First-principles data

Calculations on magnesium- and hafnium-codoped wurtzite AlN, with 16.7% and 16.7% of cation sites occupied, respectively ((0001)-oriented film at -1% epitaxial strain, biaxial, one Al32Mg8Hf8N48 special quasirandom structure, uniform switching through the hexagonal layered (h-BN-type) phase) with r²SCAN+rVV10 yield a transition-state cell volume normalized per cation site of 20.29 Å3, an axial ratio c/a at the transition state of 1.425 and a computed band gap (at the transition state) of 1.24 eV.